First-principles data

* HfY2GeO7 [No. 8]: LAK (remark: doubtful: it includes the strain energy of another functional's geometry) formation energy from the elements -3.40 eV per atom
* W2MoO9 [Cmmm]: DFT (PBE) a 7.460 angstrom, lattice parameter b 12.89 angstrom, lattice constant c 3.829 angstrom, crystallographic density Dx 5.480 g/cm^3, ⟨dNN⟩ 1.915 angstrom, shortest O–X distance (X in the first shell) 1.912 angstrom
* Co6FeMn [No. 123]: MS2 (remark: doubtful: it includes the strain energy of another functional's geometry) formation energy from the elements -0.05 eV per atom
* TiBaTe2H2 [No. 25]: PET-OMat-S (machine-learned potential) B0 54 GPa
* ordered Ta0.4Nb0.6P [No. 12]: TPSS electronic density of states near the Fermi level (within about 0.2 eV) 0.642 states/eV per atom
* Sn2PbBaO6 [No. 123]: HSE06@PBE calculated bandgap 2.90 eV
* Ge2SiN4 [No. 9], -1% uniaxial deformation along [010]: r2SCAN meta-GGA longest N bond length in the first coordination shell 1.873 angstrom
* ordered Ge0.5Si0.5O2 [No. 216], constrained to the SnSiO4 lattice: DFT (PBE) (remark: doubtful) reciprocal of the direction-averaged inverse hole effective mass 1.899 m₀
* CsBrF [No. 139], biaxial ε∥ = -1.5%, (001) plane: HSE06@PBE calculated smallest direct gap 3.836 eV
* Ca2NH (calcium nitride hydride) [No. 164]: DFT (PBEsol) static εr 17.2
* TiSi (titanium monosilicide) [No. 65], biaxial ε∥ = -2.4%, (100) plane: DFT (PBEsol) atomic volume 13.9 Å3/atom
* Ti2ZrN3 [No. 12], biaxial ε∥ = +2.4%, (010) plane: TPSS electronic density of states near the Fermi level (within about 0.4 eV) 0.416 states/eV per atom